Calculated properties

[HSE06 hybrid DFT] SiO2/Si(001) interface, Si atom (bonded to 3 Si at 2.34 to 2.39 Å; 0.0 Å from the defect's centre; 0.8 Å into the Si from the interface) at a Si dangling bond (backed by three Si, a centre of the Pb family) (charge -1; 0.8 Å into the Si from the interface) in a stack (remark: one small model of the interface): q_Si (IAO, ground state) = -0.39 e
[HSE06 hybrid DFT] nitrided SiO2/4H-SiC (polar faces), Si atom (bonded to 4 O at 1.60 to 1.75 Å; 2.5 Å from the defect's centre; 4.6 Å into the amorphous SiO2 from the interface at the Si face (0001) of 4H-SiC) at an O vacancy (charge +2; 5.4 Å into the amorphous SiO2 from the interface at the C face (000-1) of 4H-SiC) in a stack (remark: one small model of the interface; not converged with the cell's size): q_Si (IAO, ground state) = 1.85 e